[r²SCAN] Ta at the coincidence interface of Ru(0001) with Ti-terminated TiN(111), substituting on the most open Ru site, one solute atom per 1.01 nm², matched at 16:13 surface cells, rotated by 13.9°, TiN strained by 0.3% and 0.3% (remark: not checked against measurements; an idealized interface, with no sites tried inside the TiN): dopant or impurity segregation energy, bulk Ru substitutional site as zero (negative if trapped) = 0.32 eV
[r²SCAN] a-InGaZnO₄ at a low density of 5.24 g/cm³, Zn atom (bonded to 4 O; 3.88 Å from the defect) at interstitial H (charge -1; as a hydroxyl; nearest metals Zn at 2.4 Å, In at 2.6 Å, In at 3.0 Å, Ga at 3.2 Å and Ga at 3.2 Å) (remark: not checked against measurements; a learned potential made the glass; metals trap two of the electrons, and in HSE06 such forms are almost never as stable as charge +1; includes a lasting rearrangement of the glass; without the cell's charged background, about 0.2 eV higher per unit of positive charge; with the core hole its sign may differ): ΔEB(Zn 1s, initial state) with respect to the pristine-film Zn average = 0.16 eV, initial-state chemical shift of the Zn 1s XPS binding energy from the same atom's defect-free value = 0.26 eV
[r²SCAN-D4//ωB97X-D3(BJ)] cleavage of the CrO₂–Br bond in gas-phase CrO₂Br (remark: not checked against measurements): BDE(0 K) = 3.49 eV
[r²SCAN] monoclinic ZrO2 in P21/c, interstitial As, in the lowest form on its migration path (remark: not checked against measurements): lowest principal elastic dipole moment at charge -1 and EF = Ev (positive sign: defect expands the lattice) = 7.7 eV, elastic dipole P_mid (intermediate eigenvalue, positive for outward expansion of the crystal), charge -1, EF = VBM = 17.2 eV, P_max(q = -1, EF = E_VBM), largest eigenvalue of the elastic dipole tensor (positive = expansion) = 28.1 eV